Calculated properties

According to DFT (PBEsol), a neutral Mo-on-Te antisite (next to 1 Mo and 2 W) in a sheet of W2MoS4Te2 (27-atom cell) (remark: doubtful) has an ionisation energy of 3.9 eV.
According to HSE06+D3, ZrHfS2Se2 (space group #8) has a calculated band-gap energy of 1.4 eV.
At the hybrid DFT (HSE06) level, the (001) surface of CrAsTe (space group P213) (12.5 Å film) shows a net magnetic moment μ of 1.0 μB/atom.
According to EAM (force field), the Ta-Mo compound Ta5Mo (space group #65) has a V/N of 18 Å^3/atom.
According to N12-SX, a (010)-oriented surface of Si (space group #11) (hydrogen-terminated film, 5.8 Å thick) has a calculated smallest valence-to-conduction band gap at the same k-point of 3.223 eV. Experiment gives bulk Si (Fd-3m) a smallest direct gap of 3.37 eV (0 K, at Gamma point).
According to DFT (r2SCAN), PdTe2O5 (space group #15) has a length of lattice vector a of 12.52 Å, a length of lattice vector b of 5.482 Å and a c-axis length of 7.559 Å.
At the DFT (r2SCAN) level, Ag2TeS3 (space group #9) shows a conduction-band effective mass of 0.54 m_0.
At the hybrid DFT (HSE06) level, a (110)-oriented surface of Ge3Se4 (space group #12) (10.7 Å thick) (remark: doubtful: it includes the strain energy of another functional's geometry) shows a surface energy of 0.0 J/m2.
At the hybrid DFT (HSE06) level, a (110)-oriented surface of Sc-Co-Cu-In compound ScCoCuIn (space group #216) (6.6 Å thick) shows a DOS near E_F (about ±0.2 eV) of 0.277 states/eV per atom, an electron spin polarization in an energy window around E_F of 28.69 % and a largest atomic spin magnetic moment of 1.855 μB.
According to DFT (r2SCAN), a (010)-oriented surface of potassium tungsten oxide K2W2O7 (space group #14) (13.7 Å thick) has a surface energy of 0.2 J/m2.
At the SevenNet-0 (machine-learned potential) level, a (010)-oriented surface of cadmium mercury telluride Cd2HgTe3 (space group #9) (13.8 Å thick) shows a surface energy of 0.1 J/m2.
According to hybrid DFT (HSE06), a neutral Ca antisite on the Mg site in Ca2MgSbBi (space group #36) (30 atoms/cell) has a calculated maximum bandgap in the neighbourhood of the Fermi energy of 0.847 eV and a calculated HOMO-LUMO gap of 0.847 eV.
At the DFT (PBEsol) level, a (110)-oriented surface of Sc-Ir-Co-Ga compound ScIrCoGa (space group #216) (12.9 Å thick) shows a mean nearest-neighbour distance of 2.561 Å, a slab thickness between the outermost nuclei of 11.07 Å and a minimum distance between any two atoms of 2.427 Å.
According to DFT (r2SCAN), the potassium yttrium telluride KYTe2 (space group #166) has a length of lattice vector a of 4.492 Å, a c-axis length of 24.52 Å, a density of 4.455 g/cc, a mean nearest-neighbour distance of 3.210 Å and a minimum distance between any two atoms of 3.109 Å.
At the DFT (r2SCAN) level, the (010) surface of SnGe5 (space group P21/m) (8.2 Å film, hydrogen-capped) shows a calculated smallest valence-to-conduction band gap at the same k-point of 1.417 eV.
At the hybrid DFT (HSE06) level, the titanium chromium phosphide TiCr6P4 (space group #187) shows a DOS near E_F (about ±0.4 eV) of 0.564 states/eV per atom.